orthorhombic Cd2OS in Pnma, V_Cd^{0} (4-fold site), 32-atom cell; DD-r2SCANH (remark: doubtful); calculated maximum gap around the Fermi energy: 0.632 eV; net spin magnetisation per cell: 0.000 Bohr magnetons
rhombohedral RaSnF6 in R-3, He_i^{0}, 24-atom cell; HSE06; calculated maximum gap around the Fermi energy: 7.694 eV; calculated E_gap (HOMO-LUMO): 7.694 eV
In3GaAl4N8 in P3m1; TASK; calculated maximum gap around the Fermi energy: 1.031 eV; calculated E_gap (HOMO-LUMO): 1.031 eV
tetragonal Sc6GaN7 in I4/mmm; DSH; calculated maximum gap around the Fermi energy: 1.268 eV; calculated E_gap (HOMO-LUMO): 1.268 eV